{"formula": "Al2Be2CSe3", "sg": "#115", "case": "temperature: 300", "xc": "DFT-r2SCAN", "κ_L,c(300 K) from DFT (r2SCAN) + phonon BTE [W/m-K]": 36.51, "lattice thermal conductivity enhancement on isotopic purification at 300 K (r2SCAN) [%]": 24.4}
{"formula": "tolbachite (copper(II) chloride)", "sg": "#12", "xc": "r2SCAN+rVV10", "bulk modulus [GPa]": 23}
{"formula": "BeTiSi", "sg": "#62", "case": "spin-orbit: if heavy", "xc": "DFT-r2SCAN", "electrical resistivity due to phonon scattering at 300 K in the direction of highest conductivity (r²SCAN plus any spin-orbit coupling correction) [μΩ-cm]": 17.63, "maximum-to-minimum directional resistivity ratio from r2SCAN with any spin-orbit coupling correction": 1.47, "ρ_ph(77 K) from Ziman's formula (r2SCAN, with any SOC correction) [μΩ-cm]": 1.48, "temperature coefficient of resistivity (TCR) due to electron-phonon scattering at 300 K [% per K]": 0.445, "Drude momentum relaxation time of electrons at 300 K in r2SCAN, with any spin-orbit coupling correction included [fs]": 24.2, "unscreened plasma frequency (r2SCAN, spin-orbit corrected where applicable) [eV]": 3.00}
{"formula": "AlBeNi2", "sg": "#225", "case": "spin-orbit: if heavy", "xc": "DFT-r2SCAN", "ρ(300 K) for 8 nm × 8 nm wire (r2SCAN, SOC-corrected where applicable) [μΩ-cm]": 15.2}